Calculated properties

compound  space group  theory  atomic volume [Å³/atom]
ordered Sn0.125Si0.375Ge0.5  Cm, monoclinic  GFN1-xTB (tight binding)  24.2